We ran r²SCAN+rVV10 on a C atom (bonded to 3 H and C; 2.8 Å above the adsorbate-free surface's top heavy atom) of intact adsorbed SiMe3(NEt2) on dried amorphous SiO2, with strained, exposed Si and 1.4 free OH per nm² (coverage 0.69 per nm²) (remark: one small patch, and a learned potential made the glass; the surface is metastable, as it has a lower form) and found that its C-H bond distance is 1.09 Å and its d_C-C is 1.52 Å.
We ran r²SCAN+rVV10 on a C atom (bonded to H, N and C, and to W of the surface; one of 2 alike) of intact adsorbed pyrrole on bare W(110) slab (coverage 0.88 per nm²) and found that its C-H bond distance is 1.08 Å, its C-N bond distance is 1.47 Å, its d_C-C is 1.49 Å, its carbon–tungsten bond distance to the surface is 2.19 Å and its height above the topmost non-hydrogen atom of the adsorbate-free surface is 2.1 Å.
When a C atom (in C3H7Cl2Si; bonded to 3 H and C) of reacted Si(nPr)Cl3 (split into C3H7Cl2Si (on O) and Cl (with no bond to the surface)) on amorphous Al2O3 with 7.2 OH groups/nm² (coverage 0.90 per nm²) is calculated with r²SCAN+rVV10 (remark: one small patch, and a learned potential made the glass; the surface is metastable, as it has a lower form; other products may be lower), the C-H bond distance is 1.09 Å, the d_C-C is 1.52 Å and the height above the topmost non-hydrogen atom of the adsorbate-free surface is 3.8 Å.
We ran r²SCAN+rVV10 on a C atom (in CH3; bonded to 3 H, and to 3 Co of the surface) of the adsorbed product of the step SiMe3* → SiMe2* + Me* (earlier: SiMe3(NMe2) dissociates at its bond to NMe2) on bare Co(0001) slab (coverage 1.19 per nm²) (remark: the product may have lower forms) and found that its C-H bond distance is 1.11 Å, its carbon–cobalt bond distance to the surface is 2.17 Å and its height above the topmost non-hydrogen atom of the adsorbate-free surface is 1.7 Å.